Computed values

According to GGA-PBEsol, La2TiFeO6 (R-3) (+2% equibiaxial strain in (0001)) has a magnetization M of 0.4 μB/atom.